DFT results

Q: What does r2SCAN meta-GGA give for Ga substituting for Si (site 3 of 3) in Y2Ir3Si5 [C2/c] (1 in 20)?
A: The substitution energy is 0.54 eV.